{"formula": "amorphous form of InGaZnO4", "case": "O atom (neighbours Ga at 1.79 Å (which has 4 O), Zn at 1.91 Å (4 O), Zn at 1.93 Å (4 O)), undefected host, quenched structure no. 5, broadening width 1 eV, energies corrected to reproduce the experimental peak in ZnO", "xc": "r²SCAN with half a core hole", "remark": "not checked against measurements; a learned potential made the glass", "O K-edge XANES peak cross-section (only peak) [Mb]": 1.26}